TASK on r2SCAN geometries run on P-doped InGaZnO4 (R3m, 11.1% of Zn sites substituted, 1.4×10²¹ cm⁻³), Ga and Zn on separate crystal planes, periodically arranged neutral dopants, cell fixed to the undoped r2SCAN one, site point group m, spin-orbit interaction omitted (remark: the same calculation in HSE06 missed its lab check; the host is distorted throughout the cell; another form is close in energy, and other methods may prefer it) finished: optical effective mass along the c axis (undoped host, rigid bands, same electron concentration) = 0.557 mₑ, conductivity effective mass perpendicular to c (pristine host, rigid-band model, same electron density) = 0.444 mₑ